crystal  symmetry  theory  remark  result
trigonal ZrSiC2  P3m1, no. 156  DFT-PBE  doubtful: the cell is unstable against strain in DFT  second-order elastic constant C44 2.11 GPa; Hill-averaged Poisson ratio 0.407
trigonal CdSiN2  P3m1, no. 156  DFT-PBE  doubtful  second-order elastic constant C44 47.92 GPa; Hill-averaged Poisson ratio 0.302; polycrystalline P-wave velocity 6.202 km s⁻¹; vt (polycrystal) 3.304 km s⁻¹; θD from elastic constants 474.0 K
rhombohedral VNiSi4  R-3m, no. 166  PET-OMat-S (machine-learned potential)  -  second-order elastic constant C44 94.88 GPa
trigonal Ga2AlSb3  P3m1, no. 156  RPBE  -  second-order elastic constant C44 22.53 GPa